V_O+NH near the interface of amorphous HfO2 on amorphous In2O3, distance from interface 1 into the amorphous HfO2: 0.0 Å | r²SCAN (remark: one site in one model; a metastable level in HSE06; the glass itself may hold the carrier; the passivant doesn't stay bonded at the defect; its depth differs with its charge; the same calculation in HSE06 missed its lab check) | +2/+1 trap level above the valence band edge of amorphous In2O3: 0.96 eV